Calculated properties

the transition state of the gas-phase reaction HfCp2Cl2 + cyclo[NHSiH2NHSiH2] → Hf(NHSiH2NHSiH2(cyclo[CHCHCHCHCH]))CpCl2, singlet path; second reactant: a molecular model of a silazane ring of two Si; surface modeled: silicon nitride
functional: ωB97X-D3(BJ)
remark: another of the model's groups binds in the highest saddle, which may lie too low
length of the extra hafnium-silicon bond connecting the two reaction partners: 2.95 Å
Mayer bond order of the additional Hf–Si bond between the two reactants: 0.24
length of the extra hafnium-hydrogen bond connecting the two reaction partners: 2.16 Å
Mayer bond order of the additional Hf–H bond between the two reactants: 0.24
length of the extra carbon-silicon bond connecting the two reaction partners: 2.43 Å

gaseous Hf(SiH3)(NMe2)3⁺, doublet, cation of: tris(dimethylamido)(silyl)hafnium
functional: ωB97X-D3(BJ)
Hf–Si interatomic distance: 2.782 Å
minimum Hf–N distance between central atom and ligand: 1.990 Å
maximum centre-to-ligand Hf–N distance: 2.072 Å
smallest N–Hf–N valence angle: 116 deg
maximum bond angle θ(N-Hf-N): 121 deg
smallest nitrogen–hafnium–silicon angle: 60 deg